monoclinic HfO2 in P21/c, Mn on Hf's site, charge 0, spin 3/2, about C1 symmetry, nucleus: Hf with 7 O at 2.05 to 2.27 Å, 3.29 Å from the atom with the most spin | r2SCAN on HSE06 geometries (remark: hardly checked against measurements for such a metal; the isotropic part lacks core polarization) | isotropic component of the ¹⁷⁷Hf hyperfine tensor: 4.79 MHz | b(¹⁷⁷Hf) in A∥ = a + 2b: 0.32 MHz
amorphous 1:3:6 indium-gallium-zinc oxide, O atom (bonded to 1 Ga and 3 Zn; 3.86 Å from the defect) at an O vacancy holding one H (charge -1; as H on metal; the missing O was bonded to 1 In, 1 Ga and 1 Zn; nearest metals Ga at 2.1 Å, Zn at 2.3 Å, Zn at 3.1 Å, In at 3.4 Å and Zn at 3.5 Å) | r2SCAN meta-GGA (remark: such values missed their lab check; a learned potential made the glass; it may ionize in a larger cell; metals trap two of the electrons, and in HSE06 such forms are almost never as stable as charge +1) | oxygen-17 quadrupolar coupling C_Q: -0.87 MHz | electric field gradient asymmetry parameter: 0.79